Computed values

Calculations on V_Mg[0] (next to 3 In, 7 Mg and 3 Zn) in InZnMg3 in C2/m (30-atom simulation cell) with DFT-LDA yield a mean density of states in a window of roughly ±0.4 eV centred on E_F of 0.377 states/eV per atom.